Calculations on orthorhombic LaYGa2 (Amm2, No. 38) with optPBE-vdW yield a ΔHf of -0.6 eV atom⁻¹. Calculations on tetragonal CsMg4SbBi2 (P4/mmm, No. 123) with DFT (r2SCAN) yield a ΔHf of -0.6 eV atom⁻¹. With WC, we obtain for trigonal CuInSb (P3m1, No. 156) (remark: doubtful: it includes the strain energy of another functional's geometry) a ΔHf of 0.1 eV atom⁻¹. Calculations on CrRh3 (Pm-3m) with DFT (r2SCAN) yield a ΔHf of -0.1 eV atom⁻¹. Calculations on monoclinic GeIBr2 (C2/m, No. 12) with MS1 (remark: doubtful: it includes the strain energy of another functional's geometry) yield a ΔHf of -0.6 eV atom⁻¹. With DFT (LDA), we obtain for orthorhombic Ba2Zn3 (Immm, No. 71) (remark: doubtful: it relaxed to a cell whose proportions differ from the given one's by over 8%) a ΔHf of -0.2 eV atom⁻¹. Calculations on tetragonal LaTiBN (P4/nmm, No. 129) with optPBE-vdW yield a ΔHf of -0.9 eV atom⁻¹. With DFT (r2SCAN), we obtain for rhombohedral W2NiAl3 (R-3m, No. 166) a ΔHf of -0.3 eV atom⁻¹.